First-principles data

Task: estimate the DFT-PBEsol result for trigonal Nb2C (diniobium carbide) [P-3m1].
Answer: ΔE_f -0.6 eV per atom
Experimentally, Nb2C (Mo2C type, hexagonal, P63/mmc) has a formation enthalpy of -190 kJ/mol (298 K).

Q: What does PET-OMAD-S (machine-learned potential) give for tetragonal Zr4WN4 [I4/m]?
A: The ΔE_f is -1.6 eV per atom.

Q: What does WC give for tetragonal Sc5SnSe4 [I4/m] (remark: doubtful: it includes the strain energy of another functional's geometry)?
A: The ΔE_f is -1.5 eV per atom.

Task: estimate the DFT-PBEsol result for Ba2SbBr [R-3m].
Answer: ΔE_f -1.6 eV per atom

Q: What does DFT-HSE06 give for monoclinic HfTiSi4C6 [Cm] (remark: doubtful: it includes the strain energy of another functional's geometry)?
A: The ΔE_f is -0.2 eV per atom.

Q: What does rev-vdW-DF2 give for monoclinic TaNb3N4 [C2/m] (remark: doubtful: it includes the strain energy of another functional's geometry)?
A: The ΔE_f is -1.3 eV per atom.

Task: estimate the DFT (LDA) result for tetragonal MgIr2O6 [P4_2/mnm] (remark: doubtful: it includes the strain energy of another functional's geometry).
Answer: ΔE_f -1.7 eV per atom

Task: estimate the DFT-HSE06 result for NbV3 [P4/nmm].
Answer: ΔE_f 0.0 eV per atom

Q: What does PET-OMat-S (machine-learned potential) give for tetragonal TiPtAl2 [P4/mmm]?
A: The ΔE_f is -0.7 eV per atom.

Task: estimate the DFT (LDA) result for monoclinic Na2AlGaS4 [C2].
Answer: ΔE_f -1.2 eV per atom

Q: What does DFT-PBEsol give for tetragonal V5RuGe2 [P-4m2]?
A: The ΔE_f is -0.5 eV per atom.

Q: What does DFT-PBEsol give for monoclinic HfTaMo2O8 [C2/m]?
A: The ΔE_f is -2.5 eV per atom.

Task: estimate the DFT (LDA) result for TiNiAl4 [F222] (remark: doubtful: it includes the strain energy of another functional's geometry).
Answer: ΔE_f -0.3 eV per atom

Task: estimate the rVV10 result for trigonal InSbS3 [P3m1].
Answer: ΔE_f -0.5 eV per atom

Task: estimate the DFT-r2SCAN result for rhombohedral LiSc4Ru2 [R-3m].
Answer: ΔE_f -0.4 eV per atom

Q: What does DFT (LDA) give for orthorhombic AuS2I [C222_1]?
A: The ΔE_f is -0.2 eV per atom.

Q: What does DFT-PBEsol give for orthorhombic Co5Ni7 [Cmmm]?
A: The ΔE_f is 0.0 eV per atom.

Q: What does MS0 give for Lu2Sc3Ga2N7 [I4mm] (remark: doubtful: it includes the strain energy of another functional's geometry)?
A: The ΔE_f is -1.4 eV per atom.

Task: estimate the PET-OMat-S (machine-learned potential) result for monoclinic Ag2CdSnSe2Te2 [C2].
Answer: ΔE_f -0.3 eV per atom

Q: What does WC give for cubic PdNi3S4 [P-43m] (remark: doubtful: it includes the strain energy of another functional's geometry)?
A: The ΔE_f is -0.2 eV per atom.

Task: estimate the MACE-MPA-0 (machine-learned potential) result for tetragonal Ti3PtAu2 [P4/mmm].
Answer: ΔE_f -0.5 eV per atom

Task: estimate the DFT-HSE06 result for Pb4SSeTe2 [Imma] (Imma order with 62% unlike pairs).
Answer: ΔE_f -0.5 eV per atom

Q: What does AM05 give for Sn3Pb3STe5 [Cm] (remark: doubtful: it includes the strain energy of another functional's geometry)?
A: The ΔE_f is -0.3 eV per atom.

Task: estimate the r²SCAN+rVV10+SOC result for C4H10F4GeS2 [P21/c].
Answer: ΔE_f -0.8 eV per atom

Task: estimate the rev-vdW-DF2 result for trigonal Mo3S5Te [P3m1].
Answer: ΔE_f -0.6 eV per atom

Q: What does DFT-r2SCAN give for orthorhombic Cu2Bi2HfO4SeS [Cmcm]?
A: The ΔE_f is -1.6 eV per atom.

Task: estimate the WC result for tetragonal In2GaAlSe4 [I-4] (remark: doubtful: it includes the strain energy of another functional's geometry).
Answer: ΔE_f -0.5 eV per atom

Task: estimate the r²SCAN+rVV10 result for 1T-SnSe2 [P-3m1] (remark: doubtful: it includes the strain energy of another functional's geometry).
Answer: ΔE_f -0.5 eV per atom
Measurements on SnSe2 (P-3m1) find a formation enthalpy of -124.7 kJ/mol (298 K).

Task: estimate the TM result for monoclinic TiHf2S5Se [Cm] (remark: doubtful: it includes the strain energy of another functional's geometry).
Answer: ΔE_f -1.5 eV per atom

Q: What does DFT-PBEsol give for Ag6Pd [R-3]?
A: The ΔE_f is 0.0 eV per atom.

Q: What does DFT-HSE06 give for tetragonal Ag3AuIn8 [I4_122] (remark: doubtful: it includes the strain energy of another functional's geometry)?
A: The ΔE_f is -0.1 eV per atom.

Task: estimate the N12 result for monoclinic Pb3GeSe4 [Pm] (ordered P1 structure) (remark: doubtful: it includes the strain energy of another functional's geometry).
Answer: ΔE_f -0.2 eV per atom